Simulation summary

Formula	Symmetry	System	Functional	Remark	Result
CsLiCdSe2	I-4m2	-	SOGGA	-	average volume per atom 27 Å³ per atom
AgAlSnS4	I-4	-	LDA	-	conduction-band effective mass 0.24 m_e
Ge4S5O3	P1	-	WC	-	average volume per atom 21 Å³ per atom
fcc gold	-	-	HSEsol	-	D(E) averaged from about 0.4 eV below to about 0.4 eV above EF 0.235 states/eV per atom
Sc2O2Se	P-3m1	-3% axial strain in the [0001] direction	PBEsol	-	theoretical E_gap 1.2 eV
Zn2Sn3O8	C2/m	-	r²SCAN	-	ΔEf -1.7 eV atom⁻¹
CdBr2 (cadmium bromide)	R-3m	-	r²SCAN+D3(BJ)	-	average volume per atom 29 Å³ per atom
HgTl2Cl2	I4/mmm	-	HSE06	-	theoretical min. direct gap 3.258 eV
Ag2Na3H5	C2/m	fixed K2Na3H5 cell	BEEF-vdW	-	theoretical E_gap 1.4 eV
NbGaPd2	F222	-	MACE-MPA-0 (machine-learned potential)	doubtful: it relaxed to a cell whose proportions differ from the given one's by over 8%	average volume per atom 16 Å³ per atom
Ir3Pb2Al	P4/mmm	-	PBEsol	-	lowest zone-centre optic mode frequency (negative when imaginary) 15.95 1/cm
Sr4TeS3	Pm-3m	-	vdW-DF3-opt1	-	K0 48 GPa
In4AlAsP4	R3m	-	PET-MAD-S 1.6+D3(BJ) (machine-learned potential)	-	K0 68 GPa
Cu2AuIn2	P3m1	-	PET-OMat-S (machine-learned potential)	-	ΔEf -0.1 eV atom⁻¹
Al3BP4	P-4m2	-	PBEsol	-	K0 99 GPa
Sc2ZrAlC	P4/mmm	-	HSE12s	-	D(E) averaged from about 0.2 eV below to about 0.2 eV above EF 0.334 states/eV per atom